Crystal; Symmetry; Case; Functional; D(E) averaged from about 0.4 eV below to about 0.4 eV above EF [states/eV per atom]
Y₂CaTe₃; P3̄m1, #164; I at the Te position (next to 3 Ca and 3 Y), 1 out of 27; DFT (r2SCAN); 0.391